DFT results

Crystal; Space group; System; Theory; Remark; Result
EuCuTeO6; P-31c; at 600 K; r2SCAN; -; "intragranular κ_lat along the a axis (grain size 100 nm) 3.8 W/(m K); b-axis κph within one 100 nm crystallite 3.8 W/(m K); lattice thermal conductivity along the c axis within a single 100 nm grain 3.0 W/(m K)"
CuMg6ZnO8 (copper magnesium zinc oxide); P4/mmm; -; r2SCAN; "has imaginary modes; may be too low, without LO-TO splitting"; upper limit of the phonon spectrum 638 cm⁻¹
BaMo6Se6 (barium molybdenum selenide); P-6; -; r2SCAN; -; "distance between the nearest molybdenum and selenium atoms 2.62 Å; distance between the nearest barium and selenium atoms 3.41 Å"
Sr2YMnS5 (strontium yttrium manganese sulfide); Cmc2_1; T = 300 K; r2SCAN; -; "median speed of heat-carrying phonons along the highest-κ direction 1.9 km s⁻¹; median phonon lifetime (heat-carrying modes, κ_max direction) 4.1 ps"